DFT-PBEsol predicts that α-zirconium (space group P6₃/mmc, No. 194) (r²SCAN geometry) has a ⟨vF⟩ of 4.38 ×10⁵ m/s.

hybrid DFT (HSE06) predicts that orthorhombic molybdenum monoboride (relaxed using the r2SCAN functional, c the shortest axis and b the longest) has a ⟨vF⟩ of 7.99 ×10⁵ m/s.